a free-standing (001) film of 12 cation layers cut from polar orthorhombic (Pca21) Hf0.5Zr0.5O2, polar axis c, Hf and Zr in alternate planes, with 1 × (F⁻ added on the positive face and O replaced by F on the negative face) per 26 Å² cell / r2SCAN+rVV10 (remark: not checked against measurements; rough, as the bare film leaves this phase) / reaction energy ΔEr of the bare film with HF, releasing H2O, per pair of charges placed on the faces (negative if exothermic) -2.725 eV
freestanding ZrO2 membrane with (011) faces and 8 cation layers, derived from the polar oIII polymorph (Pca2_1), polar c axis, coverage of 1 H2O per 38 Å² on each face / LDA on r2SCAN+rVV10 geometries (remark: the same calculation in r2SCAN+rVV10 missed its lab check; includes the effect of the field from its faces' net charge; it may have no barrier to the lower form; rough, as the bare film leaves this phase; only metastable) / energy of adsorption on the initially bare film, per H2O (negative when energetically favoured) -1.205 eV
slab model of the cubic HfO2 (110) surface (Fm-3m, free-standing, 8 cation layers), H2O coverage of 2 per 36 Å² on each side / PBEsol on r2SCAN+rVV10 geometries (remark: the same calculation in r2SCAN+rVV10 missed its lab check; the film left that phase as it relaxed, and what it became depends on the search; rough, as the bare film leaves this phase) / energy of adsorption on the initially bare film, per H2O (negative when energetically favoured) -1.863 eV
free-standing wz-AlN(0001) (bulk space group P6_3mc, thickness of 3 cation layers), 3 H⁺ on the negative surface balanced by as many OH⁻ on the positive surface, adsorbed in a 33 Å² (2×2) cell / PBEsol on r2SCAN+rVV10 geometries (remark: not checked against measurements; rough, as the bare film leaves this phase) / H2O adsorption energy per pair of charges placed on the faces, relative to the clean slab (negative if exothermic) -2.744 eV